Simulation summary

| Compound | Case | Method | Remark | Result |
|---|---|---|---|---|
| interstitial P atom beneath the Rh(111) surface | 1.8 P atoms/nm², most stable site 2.15 to 4.3 Å deep | BEEF-vdW on rescaled rev-vdW-DF2 geometries | the same calculation in rev-vdW-DF2 missed its lab check on pure metals | solution energy of phosphorus with respect to gaseous PH₃ less 3/2 H₂ (exothermic negative) 0.47 eV; E − E(P on surface) 2.52 eV |
| interstitial F atom beneath the Mo(111) surface | 1.9 F atoms/nm², most stable site 2.15 to 4.3 Å deep | RPBE on rescaled rev-vdW-DF2 geometries | the same calculation in rev-vdW-DF2 missed its lab check on pure metals | formation energy of absorbed fluorine from HF(g) with ½ H₂(g) as byproduct (negative means exothermic) 4.25 eV; E − E(F on surface) 5.52 eV |
| subsurface interstitial Cl under the Ru(10-10) surface | 1.4 Cl atoms/nm², most stable site 2.15 to 4.3 Å deep | r2SCAN+rVV10 on rescaled rev-vdW-DF2 geometries | the same calculation in rev-vdW-DF2 missed its lab check on pure metals; metastable, as a structure with a displaced host atom lies over 1 eV lower | formation energy of absorbed chlorine from HCl(g) with ½ H₂(g) as byproduct (negative means exothermic) 7.39 eV; E − E(Cl on surface) 9.22 eV |